Simulation summary

- cubic InNi2Ta [Fm-3m]: PBEsol elastic constant C44 98.22 GPa, Poisson's ratio (Hill average) 0.361, longitudinal speed of sound in a polycrystal 4.782 km/s, transverse speed of sound in a polycrystal 2.233 km/s, elastic Debye temperature 309.3 K